Calculated properties

1. cubic PtAl in No. 198, free-standing 0.95 nm diameter [110] nanowire, 34-atom Al17Pt17 repeat unit, axial transport at 300 K: PBEsol on rescaled r2SCAN geometries (remark: not checked against measurements; partly reconstructed from the ideal cut; very sensitive to the Fermi level) ballistic conductance 1.46 G₀, ballistic conductance per unit area 0.159 ×10¹⁵ S/m², ratio of ballistic conductance per cross-sectional area to that of the bulk 0.787, electrical conductivity normalized to the bulk value for the same constant relaxation time 0.604
2. cubic scandium trialuminide in No. 221, free-standing 0.8 nm diameter [100] nanowire, 12-atom Al9Sc3 repeat unit, axial transport at 300 K: DFT-r2SCAN (remark: not checked against measurements; another spin state competes) ballistic conductance at E − EF = -0.2 eV 2.46 G₀, ballistic conductance at E − EF = -0.1 eV 3.25 G₀, ballistic conductance at E − EF = +0.1 eV 3.56 G₀, ballistic conductance at E − EF = +0.2 eV 3.82 G₀
3. hexagonal cobalt metal in No. 194, free-standing 0.86 nm diameter [10-10] nanowire, 24 atoms per unit cell, T = 300 K, transport along the wire axis: RPBE on rescaled PBEsol geometries (remark: not checked against measurements; a lower magnetic state may have been missed) ballistic conductance at E − EF = -0.2 eV 5.92 G₀, ballistic conductance at E − EF = -0.1 eV 6.87 G₀, ballistic conductance at E − EF = +0.1 eV 7.69 G₀, ballistic conductance at E − EF = +0.2 eV 6.12 G₀
4. Au in Fm-3m, free-standing 1.32 nm diameter [100] nanowire, 32 atoms per repeat, 300 K, current along the wire: PBEsol + non-self-consistent spin-orbit coupling on rescaled r2SCAN geometries (remark: not checked against measurements) ballistic conductance at E − EF = -0.2 eV 9.76 G₀, ballistic conductance at E − EF = -0.1 eV 10.8 G₀, ballistic conductance at E − EF = +0.1 eV 12.7 G₀, ballistic conductance at E − EF = +0.2 eV 10.3 G₀
5. hexagonal tantalum(III) nitride in No. 187, free-standing 0.62 nm diameter [0001] nanowire, 8-atom Ta4N4 repeat unit, axial transport at 300 K: PBEsol on rescaled r2SCAN geometries (remark: not checked against measurements; partly reconstructed from the ideal cut) ballistic conductance at E − EF = -0.2 eV 2.03 G₀, ballistic conductance at E − EF = -0.1 eV 2.87 G₀, ballistic conductance at E − EF = +0.1 eV 2.24 G₀, ballistic conductance at E − EF = +0.2 eV 4.08 G₀
6. cubic ruthenium monosilicide in No. 221, free-standing 0.57 nm diameter [100] nanowire, 6-atom Ru3Si3 repeat unit, axial transport at 300 K: PBEsol on rescaled r2SCAN geometries (remark: not checked against measurements) ballistic conductance 2.45 G₀, ballistic conductance per unit area 0.746 ×10¹⁵ S/m², ratio of ballistic conductance per cross-sectional area to that of the bulk 1.64, electrical conductivity normalized to the bulk value for the same constant relaxation time 0.683
7. tetragonal moly disilicide in No. 139, free-standing 1.28 nm diameter [001] nanowire, 75-atom Mo25Si50 repeat unit, axial transport at 300 K: RPBE on rescaled r2SCAN geometries (remark: not checked against measurements; functionals differ widely on its moments; its moments gain little, and may vanish with more k-points; the k-mesh may miscount a channel) ballistic conductance at E − EF = -0.2 eV 9.44 G₀, ballistic conductance at E − EF = -0.1 eV 6.27 G₀, ballistic conductance at E − EF = +0.1 eV 7.12 G₀, ballistic conductance at E − EF = +0.2 eV 6.54 G₀
8. hexagonal vanadium disilicide in No. 180, free-standing 0.48 nm diameter [0001] nanowire, 9-atom V3Si6 repeat unit, axial transport at 300 K: PBEsol on rescaled r2SCAN geometries (remark: not checked against measurements; partly reconstructed from the ideal cut; functionals differ widely on its moments) ballistic conductance at E − EF = -0.2 eV 1.00 G₀, ballistic conductance at E − EF = -0.1 eV 1.00 G₀, ballistic conductance at E − EF = +0.1 eV 1.42 G₀, ballistic conductance at E − EF = +0.2 eV 1.91 G₀
9. hexagonal tungsten monocarbide in No. 187, free-standing 0.97 nm diameter [10-10] nanowire, 36-atom W18C18 repeat unit, axial transport at 300 K: RPBE on rescaled r2SCAN geometries (remark: not checked against measurements; a slightly lower magnetic state may exist) ballistic conductance at E − EF = -0.2 eV 3.28 G₀, ballistic conductance at E − EF = -0.1 eV 1.69 G₀, ballistic conductance at E − EF = +0.1 eV 3.55 G₀, ballistic conductance at E − EF = +0.2 eV 2.74 G₀
10. cubic rhodium aluminide in No. 221, free-standing 0.95 nm diameter [100] nanowire, 16-atom Al8Rh8 repeat unit, axial transport at 300 K: RPBE on rescaled r2SCAN geometries (remark: not checked against measurements) ballistic conductance at E − EF = -0.2 eV 8.80 G₀, ballistic conductance at E − EF = -0.1 eV 8.27 G₀, ballistic conductance at E − EF = +0.1 eV 6.09 G₀, ballistic conductance at E − EF = +0.2 eV 5.10 G₀
11. cubic titanium(III) nitride in No. 225, free-standing 0.48 nm diameter [111] nanowire, 14-atom Ti7N7 repeat unit, axial transport at 300 K: DFT-r2SCAN (remark: not checked against measurements; magnetic here, unlike the bulk, perhaps spuriously; another spin state competes; very sensitive to the Fermi level) ballistic conductance at E − EF = -0.2 eV 0.919 G₀, ballistic conductance at E − EF = -0.1 eV 0.744 G₀, ballistic conductance at E − EF = +0.1 eV 0.940 G₀, ballistic conductance at E − EF = +0.2 eV 0.857 G₀
12. tetragonal tungsten silicide in No. 139, free-standing 0.46 nm diameter [100] nanowire, 4-atom W2Si2 repeat unit, axial transport at 300 K: PBEsol on rescaled r2SCAN geometries (remark: not checked against measurements; the relaxation wasn't fully converged; functionals differ widely on its moments) ballistic conductance at E − EF = -0.2 eV 3.96 G₀, ballistic conductance at E − EF = -0.1 eV 3.72 G₀, ballistic conductance at E − EF = +0.1 eV 4.00 G₀, ballistic conductance at E − EF = +0.2 eV 3.92 G₀
13. cubic IrAl in No. 221, free-standing 0.83 nm diameter [100] nanowire, 12-atom Al6Ir6 repeat unit, axial transport at 300 K: DFT-r2SCAN (remark: not checked against measurements) ballistic conductance at E − EF = -0.2 eV 6.12 G₀, ballistic conductance at E − EF = -0.1 eV 6.87 G₀, ballistic conductance at E − EF = +0.1 eV 6.02 G₀, ballistic conductance at E − EF = +0.2 eV 5.21 G₀
14. cubic nickel monoaluminide in No. 221, free-standing 1.46 nm diameter [110] nanowire, 58-atom Al29Ni29 repeat unit, axial transport at 300 K: PBEsol on rescaled r2SCAN geometries (remark: not checked against measurements; a slightly lower magnetic state may exist) ballistic conductance 13.3 G₀, ballistic conductance per unit area 0.615 ×10¹⁵ S/m², ratio of ballistic conductance per cross-sectional area to that of the bulk 0.596, electrical conductivity normalized to the bulk value for the same constant relaxation time 0.340
15. RuAl in Pm-3m, free-standing 1.84 nm diameter [100] nanowire, 60 atoms per repeat, as Al30Ru30, 300 K, current along the wire: DFT-r2SCAN (remark: not checked against measurements; magnetic here, unlike the bulk, perhaps spuriously; functionals differ widely on its moments; the k-mesh may miscount a channel) ballistic conductance at E − EF = -0.2 eV 33.7 G₀, ballistic conductance at E − EF = -0.1 eV 31.5 G₀, ballistic conductance at E − EF = +0.1 eV 30.1 G₀, ballistic conductance at E − EF = +0.2 eV 29.3 G₀
16. orthorhombic platinum monosilicide in No. 62, free-standing 0.86 nm diameter [010] nanowire, 14-atom Pt7Si7 repeat unit, axial transport at 300 K: RPBE on rescaled r2SCAN geometries (remark: not checked against measurements; partly reconstructed from the ideal cut) ballistic conductance at E − EF = -0.2 eV 4.96 G₀, ballistic conductance at E − EF = -0.1 eV 4.33 G₀, ballistic conductance at E − EF = +0.1 eV 3.04 G₀, ballistic conductance at E − EF = +0.2 eV 3.65 G₀
17. cubic aluminium in No. 225, free-standing 0.76 nm diameter [110] nanowire, 8 atoms per unit cell, T = 300 K, transport along the wire axis: DFT-r2SCAN (remark: not checked against measurements; another spin state competes) ballistic conductance 11.6 G₀, ballistic conductance per unit area 1.99 ×10¹⁵ S/m², ratio of ballistic conductance per cross-sectional area to that of the bulk 1.45, electrical conductivity normalized to the bulk value for the same constant relaxation time 1.01
18. cubic molybdenum in No. 229, free-standing 2.11 nm diameter [111] nanowire, 61 atoms per unit cell, T = 300 K, transport along the wire axis: DFT-r2SCAN (remark: not checked against measurements; the k-mesh may miscount a channel) ballistic conductance 53.3 G₀, ballistic conductance per unit area 1.18 ×10¹⁵ S/m², ratio of ballistic conductance per cross-sectional area to that of the bulk 0.980, electrical conductivity normalized to the bulk value for the same constant relaxation time 0.695
19. cubic nickel disilicide in No. 225, free-standing 1.97 nm diameter [110] nanowire, 89-atom Ni30Si59 repeat unit, axial transport at 300 K: RPBE on rescaled r2SCAN geometries (remark: not checked against measurements; the k-mesh may miscount a channel) ballistic conductance 18.4 G₀, ballistic conductance per unit area 0.454 ×10¹⁵ S/m², ratio of ballistic conductance per cross-sectional area to that of the bulk 0.762, electrical conductivity normalized to the bulk value for the same constant relaxation time 0.533
20. tetragonal copper dialuminide in No. 140, free-standing 1.35 nm diameter [100] nanowire, 60-atom Al40Cu20 repeat unit, axial transport at 300 K: PBEsol on rescaled r2SCAN geometries (remark: not checked against measurements; partly reconstructed from the ideal cut; the k-mesh may miscount a channel) ballistic conductance 8.23 G₀, ballistic conductance per unit area 0.442 ×10¹⁵ S/m², ratio of ballistic conductance per cross-sectional area to that of the bulk 0.463, electrical conductivity normalized to the bulk value for the same constant relaxation time 0.222
21. hexagonal molybdenum monophosphide in No. 187, free-standing 1.2 nm diameter [10-10] nanowire, 44-atom Mo22P22 repeat unit, axial transport at 300 K: PBEsol on rescaled r2SCAN geometries (remark: not checked against measurements; functionals differ widely on its moments; the k-mesh may miscount a channel) ballistic conductance 3.25 G₀, ballistic conductance per unit area 0.226 ×10¹⁵ S/m², ratio of ballistic conductance per cross-sectional area to that of the bulk 0.364, electrical conductivity normalized to the bulk value for the same constant relaxation time 0.0752, majority-spin ballistic conductance fraction G_maj/(G_maj + G_min) 49 %
22. cubic metallic silver in No. 225, free-standing 1.32 nm diameter [110] nanowire, 23 atoms per unit cell, T = 300 K, transport along the wire axis: PBEsol on rescaled r2SCAN geometries (remark: not checked against measurements) ballistic conductance 16.1 G₀, ballistic conductance per unit area 0.932 ×10¹⁵ S/m², ratio of ballistic conductance per cross-sectional area to that of the bulk 1.01, electrical conductivity normalized to the bulk value for the same constant relaxation time 0.886
23. cubic cobalt monosilicide in No. 198, free-standing 0.78 nm diameter [100] nanowire, 20-atom Co10Si10 repeat unit, axial transport at 300 K: DFT-r2SCAN (remark: not checked against measurements; magnetic here, unlike the bulk, perhaps spuriously; functionals differ widely on its moments) ballistic conductance 1.83 G₀, ballistic conductance per unit area 0.295 ×10¹⁵ S/m², ratio of ballistic conductance per cross-sectional area to that of the bulk 4.50, electrical conductivity normalized to the bulk value for the same constant relaxation time 7.87, majority-spin ballistic conductance fraction G_maj/(G_maj + G_min) 28 %
24. tetragonal niobium monoarsenide in No. 109, free-standing 0.61 nm diameter [110] nanowire, 8-atom Nb4As4 repeat unit, axial transport at 300 K: RPBE on rescaled r2SCAN geometries (remark: not checked against measurements; partly reconstructed from the ideal cut) ballistic conductance 3.00 G₀, ballistic conductance per unit area 0.792 ×10¹⁵ S/m², ratio of ballistic conductance per cross-sectional area to that of the bulk 13.2, electrical conductivity normalized to the bulk value for the same constant relaxation time 25.8
25. Ir in Fm-3m, free-standing 0.44 nm diameter [111] nanowire, 7 atoms per repeat, 300 K, current along the wire: PBEsol on rescaled r2SCAN geometries (remark: not checked against measurements; gapped, so only thermal carriers conduct and the value is very unsure; another spin state competes) ballistic conductance 0.353 G₀, ballistic conductance per unit area 0.184 ×10¹⁵ S/m², ratio of ballistic conductance per cross-sectional area to that of the bulk 0.0956, electrical conductivity normalized to the bulk value for the same constant relaxation time 0.0091, majority-spin ballistic conductance fraction G_maj/(G_maj + G_min) 24 %
26. TiSi2 in Fddd, free-standing 0.75 nm diameter [100] nanowire, with a the shortest axis and c the longest, 15 atoms per repeat, as Ti5Si10, 300 K, current along the wire: DFT-r2SCAN (remark: not checked against measurements; partly reconstructed from the ideal cut) ballistic conductance 1.98 G₀, ballistic conductance per unit area 0.350 ×10¹⁵ S/m², ratio of ballistic conductance per cross-sectional area to that of the bulk 0.523, electrical conductivity normalized to the bulk value for the same constant relaxation time 0.260
27. cubic wolfram in No. 229, free-standing 0.61 nm diameter [111] nanowire, 5 atoms per unit cell, T = 300 K, transport along the wire axis: PBEsol on rescaled r2SCAN geometries (remark: not checked against measurements) ballistic conductance at E − EF = -0.2 eV 6.58 G₀, ballistic conductance at E − EF = -0.1 eV 6.79 G₀, ballistic conductance at E − EF = +0.1 eV 5.99 G₀, ballistic conductance at E − EF = +0.2 eV 5.91 G₀
28. hexagonal elemental ruthenium in No. 194, free-standing 0.49 nm diameter [0001] nanowire, 6 atoms per unit cell, T = 300 K, transport along the wire axis: DFT-r2SCAN (remark: not checked against measurements; magnetic here, unlike the bulk, perhaps spuriously) ballistic conductance at E − EF = -0.2 eV 3.21 G₀, ballistic conductance at E − EF = -0.1 eV 3.52 G₀, ballistic conductance at E − EF = +0.1 eV 4.00 G₀, ballistic conductance at E − EF = +0.2 eV 4.14 G₀
29. cubic rhodium monosilicide in No. 198, free-standing 0.84 nm diameter [100] nanowire, 20-atom Rh10Si10 repeat unit, axial transport at 300 K: PBEsol + non-self-consistent spin-orbit coupling on rescaled r2SCAN geometries (remark: not checked against measurements) ballistic conductance at E − EF = -0.2 eV 2.78 G₀, ballistic conductance at E − EF = -0.1 eV 1.98 G₀, ballistic conductance at E − EF = +0.1 eV 2.14 G₀, ballistic conductance at E − EF = +0.2 eV 2.91 G₀
30. cubic platinum in No. 225, free-standing 0.93 nm diameter [111] nanowire, 31 atoms per unit cell, T = 300 K, transport along the wire axis: DFT-PBEsol (remark: not checked against measurements; very sensitive to the Fermi level) ballistic conductance 9.27 G₀, ballistic conductance per unit area 1.05 ×10¹⁵ S/m², ratio of ballistic conductance per cross-sectional area to that of the bulk 0.496, electrical conductivity normalized to the bulk value for the same constant relaxation time 0.172
31. hexagonal tantalum disilicide in No. 180, free-standing 0.48 nm diameter [2-1-10] nanowire, 6-atom Ta2Si4 repeat unit, axial transport at 300 K: RPBE on rescaled r2SCAN geometries (remark: not checked against measurements; partly reconstructed from the ideal cut; gapped, so only thermal carriers conduct and the value is very unsure) ballistic conductance 0.449 G₀, ballistic conductance per unit area 0.188 ×10¹⁵ S/m², ratio of ballistic conductance per cross-sectional area to that of the bulk 0.510, electrical conductivity normalized to the bulk value for the same constant relaxation time 0.470
32. Cu in Fm-3m, free-standing 1.15 nm diameter [110] nanowire, 23 atoms per repeat, 300 K, current along the wire: PBEsol on rescaled r2SCAN geometries (remark: not checked against measurements) ballistic conductance at E − EF = -0.2 eV 15.7 G₀, ballistic conductance at E − EF = -0.1 eV 14.5 G₀, ballistic conductance at E − EF = +0.1 eV 16.2 G₀, ballistic conductance at E − EF = +0.2 eV 15.4 G₀